First-principles data

Calculations on MoOCl4 adsorbed on a full inhibitor layer of acetic acid (bound by AcOH + OH* → C2H3O2* + H2O; 3.4 per nm²), less one molecule per cell, on a-SiO$_2$ (4.1 OH/nm²) (1.45 nm² surface unit cell) with r2SCAN+rVV10 (remark: one patch of a glass that a learned potential made; the slab has a lower form) yield a shortest Mo–O distance between the molecule and an inhibitor (Mo in the molecule, O in the inhibitor) of 2.29 Å, a height of the precursor Mo atom above the topmost heavy atom of the undisturbed layer of 0.6 Å and a net Bader charge of the adsorbed molecule of -0.05 e.
With ωB97M-V//ωB97X-D3(BJ), we obtain for the gas-phase dissociative electron attachment e⁻ + Hf(SiH3)(OMe)3 → Hf(SiH3)(OMe)2 + OCH3⁻ (remark: not checked against measurements) an E$_{th}$ (thermochemical, 0 K) of 3.96 eV.